Crystal & Case & Method & ρ [g/cc] & Effective polar phonon frequency normal to the c axis [cm-1] & Effective polar phonon frequency along c [cm-1] \\
\hline
wz-GaN with a cation-site In concentration of 33.3% & (0001)-oriented film at -2% biaxial strain, single Ga32In16N48 special quasirandom structure & r2SCAN+rVV10 & 6.707 & 540 & 517 \\